Within r2SCAN meta-GGA, La2ZnS4 (P21/m) is found to have a band gap pressure coefficient of -103 meV/GPa, a calculated change in band gap per unit volumetric strain of 5.25 eV, a calculated volume deformation potential of the minimum direct band gap of 6.08 eV and an incompressibility K of 51.0 GPa.